[r2SCAN+rVV10] CrPS4 (C2/m): electron effective mass m* = 1.60 m_e